{"formula": "interstitial H near the interface of SiO2 on relaxed Si0.25Ge0.75(001)", "case": "1.5 Å deep in the amorphous SiO₂ measured from interface #2, number of bonds: 1 to O for charge +1 e, 1 to Si for charge -1 e", "xc": "TASK", "remark": "one site in one model; the H stays a proton, with its electrons on the stack's own atoms; the same calculation in HSE06 missed its lab check", "energy of the +1/0 transition level relative to the valence-band edge of Si₀.₂₅Ge₀.₇₅ [eV]": 0.06}